Pt2NiGe (Fmmm), (111) surface by the study of adsorption in the RPA (on RPBE's orbitals and structures) -> energy of CO on one atom less that at its best other site, in the RPA -0.14 eV
In3Ir2Ti3(10-10) slab (P-62m, hexagonal) by r2SCAN -> work function 4.2 eV
Mg2LaPN4 (I-42m, tetragonal) by PBEsol, at the ground state's structure -> estimated depth of Ce³⁺'s 5d level below the conduction band 0.40 eV
Sc2SrTe4 (Pnma, orthorhombic) by HSE06 -> computed least direct gap 1.08 eV, computed band gap with spin-orbit coupling 0.84 eV
CuPd3 (I4/mmm, tetragonal) by r2SCAN -> volume 14 Å³ per atom
zincblende CdS(110) slab by r2SCAN (remark: on (110), next to Cd and S) -> barrier to splitting adsorbed H2 in r2SCAN 1.14 eV, barrier to splitting gaseous H2 in r2SCAN 1.072 eV, energy of H2's fragments side by side in r2SCAN 0.77 eV, transition-state energy for splitting H2 in r2SCAN 1.07 eV
TiGe2O6(100) slab (P4_2/mnm, tetragonal) by r²SCAN+rVV10 -> surface energy 1.3 J/m²
TlSc4S2 (Cmcm, orthorhombic) by r2SCAN -> magnetic moment 0.0 μB per atom
Bi3Ni2 (R-3c, rhombohedral) by r2SCAN -> volume 22 Å³ per atom
Co3Ti2Zr(102) slab (P4/mmm, tetragonal) by r2SCAN -> surface energy 2.3 J/m²
AlZn2AgO4 (I-42m, tetragonal) by the study of doping limits (r²SCAN, against HSE06's band edges) -> n-type doping limit below the conduction-band bottom 0.23 eV, p-type doping limit above the valence-band top 0.91 eV
Cu2MgGeTe4 (I-42m) by r2SCAN -> electronic permittivity by r2SCAN 11.78
Sc8As4Se3 (C2/m, monoclinic) by r2SCAN -> shear modulus 54 GPa, Young's modulus 132 GPa
Sr11Sb10 (Immm, orthorhombic) by r²SCAN+rVV10 -> magnetic moment 0.0 μB per atom
Al7MnAg8Te16 (I-4, tetragonal) by HSEsol -> largest atomic moment 4.37 μB, magnetisation 0.05 T
SnEr2Te (I4_1/amd, tetragonal) by r²SCAN+rVV10 -> density 8.42 g/cm³, energy above competing phases -12 meV/atom, states at Fermi level 0.15 per eV per atom